When orthorhombic Ca3GeS4 (space group Pmm2, No. 25) is calculated with r2SCAN, the rate of change of the band gap with pressure is -42.0 meV/GPa, the theoretical band gap volume deformation potential is 2.44 eV, the theoretical V(∂E_g^dir/∂V) is 2.40 eV and the bulk modulus −V(∂P/∂V) is 58.1 GPa.
We ran r2SCAN on rhombohedral SrZrB2O6 (space group R-3, No. 148) and found that its rate of change of the band gap with pressure is 22.8 meV/GPa, its theoretical band gap volume deformation potential is -2.32 eV, its theoretical V(∂E_g^dir/∂V) is -2.32 eV and its bulk modulus −V(∂P/∂V) is 102 GPa.
When ottemannite Sn2S3 is calculated with r2SCAN+rVV10, the rate of change of the band gap with pressure is -146 meV/GPa, the theoretical band gap volume deformation potential is 3.95 eV, the theoretical V(∂E_g^dir/∂V) is 4.00 eV and the bulk modulus −V(∂P/∂V) is 27.0 GPa.
We ran r2SCAN on triclinic MoBa2O5 (space group P1, No. 1) and found that its rate of change of the band gap with pressure is -73.1 meV/GPa, its theoretical band gap volume deformation potential is 3.13 eV, its theoretical V(∂E_g^dir/∂V) is 3.49 eV and its bulk modulus −V(∂P/∂V) is 42.8 GPa.
We ran r2SCAN on tetragonal Bi2SmO4Br (space group P4/mmm, No. 123) (remark: 4f levels left out) and found that its rate of change of the band gap with pressure is -40.5 meV/GPa, its theoretical band gap volume deformation potential is 2.61 eV, its theoretical V(∂E_g^dir/∂V) is 2.03 eV and its bulk modulus −V(∂P/∂V) is 64.5 GPa.
We ran r2SCAN on monoclinic LaS2H (space group P2_1/m, No. 11) and found that its rate of change of the band gap with pressure is -70.8 meV/GPa, its theoretical band gap volume deformation potential is 3.16 eV, its theoretical V(∂E_g^dir/∂V) is 3.32 eV and its bulk modulus −V(∂P/∂V) is 44.7 GPa.
We ran r2SCAN on Mg2ZrO4 (space group C2/m) and found that its rate of change of the band gap with pressure is 17.5 meV/GPa, its theoretical band gap volume deformation potential is -2.40 eV, its theoretical V(∂E_g^dir/∂V) is -2.40 eV and its bulk modulus −V(∂P/∂V) is 138 GPa.
When orthorhombic perovskite CoTbO3 is calculated with r2SCAN+U (remark: 4f levels left out), the rate of change of the band gap with pressure is 4.5 meV/GPa, the theoretical band gap volume deformation potential is -1.00 eV, the theoretical V(∂E_g^dir/∂V) is -0.79 eV and the bulk modulus −V(∂P/∂V) is 220 GPa.
We ran r2SCAN on rhombohedral AgNaF6 (space group R-3, No. 148) and found that its rate of change of the band gap with pressure is -44.3 meV/GPa, its theoretical band gap volume deformation potential is 0.78 eV, its theoretical V(∂E_g^dir/∂V) is 0.93 eV and its bulk modulus −V(∂P/∂V) is 17.6 GPa.
When monoclinic V2GaO6 (space group Cm, No. 8) is calculated with r2SCAN+U, the rate of change of the band gap with pressure is -30.0 meV/GPa, the theoretical band gap volume deformation potential is 1.89 eV, the theoretical V(∂E_g^dir/∂V) is 1.50 eV, the d(log moment)/d(log volume) is 0.00 and the bulk modulus −V(∂P/∂V) is 63.0 GPa.
We ran r2SCAN+rVV10 on rhombohedral NdCsS2 (space group R-3m, No. 166) (remark: 4f levels left out) and found that its rate of change of the band gap with pressure is -40.2 meV/GPa, its theoretical band gap volume deformation potential is 1.78 eV, its theoretical V(∂E_g^dir/∂V) is 1.84 eV and its bulk modulus −V(∂P/∂V) is 44.2 GPa.
When rhombohedral PtCdF6 (space group R-3, No. 148) is calculated with r2SCAN, the rate of change of the band gap with pressure is 65.7 meV/GPa, the theoretical band gap volume deformation potential is -2.05 eV, the theoretical V(∂E_g^dir/∂V) is -2.05 eV and the bulk modulus −V(∂P/∂V) is 31.1 GPa.